We ran ωB97M(2)//PBE0-D3(BJ) on the gas-phase reaction Co(CO)2(NO)(SMe2) → Co(CO)(NO)(SMe2) + CO (remark: this method missed its lab check; the functionals disagree widely) and found that its enthalpy of bond dissociation at 298 K is 210.8 kJ/mol.
We ran CCSD(T)//PBE0-D3(BJ) on the gas-phase reaction PMe2Cl → PMe2 + Cl and found that its enthalpy of bond dissociation at 298 K is 347.2 kJ/mol.
We ran r2SCAN-D4//PBE0-D3(BJ) on the gas-phase reaction TiCl4(py) → TiCl4 + pyridine (py: pyridine) (remark: not checked against measurements) and found that its enthalpy of bond dissociation at 298 K is 60.7 kJ/mol.
We ran PBE0-D3(BJ) on the gas-phase reaction InH2(SiH3) → InH2 + SiH3 (remark: not checked against measurements) and found that its enthalpy of bond dissociation at 298 K is 255.3 kJ/mol and its reaction entropy change at 298 K, 1 bar is 123 J/(mol K).
When the gas-phase reaction TaCl3(OiPr)2 → TaCl2(OiPr)2 + Cl is calculated with CCSD(T)//PBE0-D3(BJ), the enthalpy of bond dissociation at 298 K is 407.3 kJ/mol.
We ran r2SCAN-D4//PBE0-D3(BJ) on the gas-phase reaction HfCpCl3 → HfCpCl2 + Cl (remark: not checked against measurements) and found that its enthalpy of bond dissociation at 298 K is 487.5 kJ/mol.
We ran CCSD(T)//PBE0-D3(BJ) on the gas-phase reaction GeCl2(CO) → GeCl2 + CO (remark: not checked against measurements; a ligand is only loosely held) and found that its enthalpy of bond dissociation at 298 K is 6.7 kJ/mol.
We ran CCSD(T)//PBE0-D3(BJ) on the gas-phase reaction Ag(OEt) → Ag + OEt (remark: not checked against measurements) and found that its enthalpy of bond dissociation at 298 K is 185.5 kJ/mol.
When the gas-phase reaction ZnHF → ZnH + F is calculated with CCSD(T)//PBE0-D3(BJ), the enthalpy of bond dissociation at 298 K is 544.0 kJ/mol.
We ran r2SCAN-D4//PBE0-D3(BJ) on the gas-phase reaction PCl2(NEtMe) → PCl2 + NEtMe (remark: not checked against measurements) and found that its enthalpy of bond dissociation at 298 K is 272.2 kJ/mol.
We ran PBE0-D3(BJ) on the gas-phase reaction TeH(OtBu) → TeH + OtBu (remark: not checked against measurements; spin-orbit coupling is treated only roughly) and found that its enthalpy of bond dissociation at 298 K is 195.5 kJ/mol and its reaction entropy change at 298 K, 1 bar is 150 J/(mol K).
We ran PBE0-D3(BJ) on the gas-phase reaction Nb(O)Et3 → Nb(O)Et2 + Et (remark: not checked against measurements) and found that its enthalpy of bond dissociation at 298 K is 249.6 kJ/mol and its reaction entropy change at 298 K, 1 bar is 158 J/(mol K).
We ran ωB97M-V//PBE0-D3(BJ) on the gas-phase reaction GaH3(NCMe) → GaH3 + MeCN (NCMe: acetonitrile) (remark: this method missed its lab check) and found that its enthalpy of bond dissociation at 298 K is 53.8 kJ/mol, its Gibbs energy change on reaction at 298 K and 1 bar is 19 kJ/mol, its Gibbs energy change on reaction at 500 K and 1 bar is -7 kJ/mol and its Gibbs energy change on reaction at 700 K and 1 bar is -33 kJ/mol.
When the gas-phase reaction YBr2 → YBr + Br is calculated with r2SCAN-D4//PBE0-D3(BJ) (remark: not checked against measurements), the enthalpy of bond dissociation at 298 K is 438.5 kJ/mol.
When the gas-phase reaction ZrF2(OH)2 → ZrF(OH)2 + F is calculated with PBE0-D3(BJ) (remark: not checked against measurements), the enthalpy of bond dissociation at 298 K is 635.1 kJ/mol and the reaction entropy change at 298 K, 1 bar is 133 J/(mol K).
We ran ωB97M-V//PBE0-D3(BJ) on the gas-phase reaction Ir(allyl)(chd) → Ir(chd) + allyl (chd: 1,3-cyclohexadiene) (remark: not checked against measurements) and found that its enthalpy of bond dissociation at 298 K is 406.7 kJ/mol, its Gibbs energy change on reaction at 298 K and 1 bar is 349 kJ/mol, its Gibbs energy change on reaction at 500 K and 1 bar is 309 kJ/mol and its Gibbs energy change on reaction at 700 K and 1 bar is 268 kJ/mol.
We ran PBE0-D3(BJ) on the gas-phase reaction AlCl3(SMe2) → AlCl3 + Me2S (remark: this method missed its lab check) and found that its enthalpy of bond dissociation at 298 K is 129.6 kJ/mol and its reaction entropy change at 298 K, 1 bar is 155 J/(mol K).
We ran ωB97M-V//PBE0-D3(BJ) on the gas-phase reaction TiCl3(NEt2) → TiCl3 + NEt2 (remark: not checked against measurements; unsure, as CCSD(T) disagrees) and found that its enthalpy of bond dissociation at 298 K is 279.7 kJ/mol, its Gibbs energy change on reaction at 298 K and 1 bar is 226 kJ/mol, its Gibbs energy change on reaction at 500 K and 1 bar is 188 kJ/mol and its Gibbs energy change on reaction at 700 K and 1 bar is 151 kJ/mol.
When the gas-phase reaction MoCl5(SH) → MoCl5 + SH is calculated with ωB97M(2)//PBE0-D3(BJ) (remark: not checked against measurements), the enthalpy of bond dissociation at 298 K is 91.5 kJ/mol.
When the gas-phase reaction LaCl2(SMe) → LaCl2 + SMe is calculated with PBE0-D3(BJ) (remark: not checked against measurements), the enthalpy of bond dissociation at 298 K is 359.8 kJ/mol and the reaction entropy change at 298 K, 1 bar is 149 J/(mol K).
When the gas-phase reaction SiF(OMe)3 → SiF(OMe)2 + OMe is calculated with PBE0-D3(BJ) (remark: not checked against measurements), the enthalpy of bond dissociation at 298 K is 487.7 kJ/mol and the reaction entropy change at 298 K, 1 bar is 188 J/(mol K).
When the gas-phase reaction In(CF3)Cl2 → InCl2 + CF3 is calculated with r2SCAN-D4//PBE0-D3(BJ) (remark: not checked against measurements), the enthalpy of bond dissociation at 298 K is 203.9 kJ/mol.
We ran PBE0-D3(BJ) on the gas-phase reaction NbEtF4 → NbF4 + Et (remark: not checked against measurements) and found that its enthalpy of bond dissociation at 298 K is 210.5 kJ/mol and its reaction entropy change at 298 K, 1 bar is 185 J/(mol K).
We ran ωB97M(2)//PBE0-D3(BJ) on the gas-phase reaction CuCl(NCMe) → CuCl + MeCN (NCMe: acetonitrile) (remark: this method missed its lab check) and found that its enthalpy of bond dissociation at 298 K is 191.6 kJ/mol.
We ran CCSD(T)//PBE0-D3(BJ) on the gas-phase reaction Rh(Me-amd)(CO)2 → Rh(Me-amd)(CO) + CO (Me-amd: N,N'-dimethylacetamidinato) (remark: not checked against measurements) and found that its enthalpy of bond dissociation at 298 K is 214.1 kJ/mol.
We ran CCSD(T)//PBE0-D3(BJ) on the gas-phase reaction ZnMe2(OMe2) → ZnMe2 + Me2O (remark: not checked against measurements) and found that its enthalpy of bond dissociation at 298 K is 29.8 kJ/mol.
We ran r2SCAN-D4//PBE0-D3(BJ) on the gas-phase reaction GaMe3(AsH3) → GaMe3 + AsH3 (remark: this method missed its lab check) and found that its enthalpy of bond dissociation at 298 K is 22.9 kJ/mol.
We ran ωB97M-V//PBE0-D3(BJ) on the gas-phase reaction Y(NEtMe)3 → Y(NEtMe)2 + NEtMe (remark: not checked against measurements) and found that its enthalpy of bond dissociation at 298 K is 354.4 kJ/mol, its Gibbs energy change on reaction at 298 K and 1 bar is 292 kJ/mol, its Gibbs energy change on reaction at 500 K and 1 bar is 247 kJ/mol and its Gibbs energy change on reaction at 700 K and 1 bar is 204 kJ/mol.
When the gas-phase reaction SiMe3(NHSiMe3) → SiMe3 + NHSiMe3 is calculated with ωB97M-V//PBE0-D3(BJ) (remark: not checked against measurements), the enthalpy of bond dissociation at 298 K is 489.3 kJ/mol, the Gibbs energy change on reaction at 298 K and 1 bar is 430 kJ/mol, the Gibbs energy change on reaction at 500 K and 1 bar is 388 kJ/mol and the Gibbs energy change on reaction at 700 K and 1 bar is 347 kJ/mol.
When the gas-phase reaction Zr(OH)(OMe)3 → Zr(OH)(OMe)2 + OMe is calculated with ωB97M-V//PBE0-D3(BJ) (remark: not checked against measurements), the enthalpy of bond dissociation at 298 K is 465.2 kJ/mol, the Gibbs energy change on reaction at 298 K and 1 bar is 416 kJ/mol, the Gibbs energy change on reaction at 500 K and 1 bar is 377 kJ/mol and the Gibbs energy change on reaction at 700 K and 1 bar is 338 kJ/mol.
We ran r2SCAN-D4//PBE0-D3(BJ) on the gas-phase reaction Zr(MeCp)(OMe)3 → Zr(MeCp)(OMe)2 + OMe (remark: not checked against measurements) and found that its enthalpy of bond dissociation at 298 K is 421.8 kJ/mol.
We ran CCSD(T)//PBE0-D3(BJ) on the gas-phase reaction Ca(NEt2)2 → Ca(NEt2) + NEt2 (remark: not checked against measurements) and found that its enthalpy of bond dissociation at 298 K is 290.1 kJ/mol.